Simulation summary

According to r²SCAN on HSE06 geometries, F on O's site next to F on O's site in cubic Y2O3 (space group Ia-3) (charge -1, spin 1/2, about C1 symmetry, nucleus: Y with 6 O at 2.25 to 2.37 Å, 3.67 Å from the atom with the most spin) (remark: hardly checked against measurements for such a metal; the orbital term is left out, and may be large; the isotropic part lacks core polarization) has a ⁸⁹Y isotropic hyperfine coupling constant of -15.8 MHz and an A<sub>dip</sub>(⁸⁹Y) (A∥ = A<sub>iso</sub> + 2A_dip) of -3.04 MHz.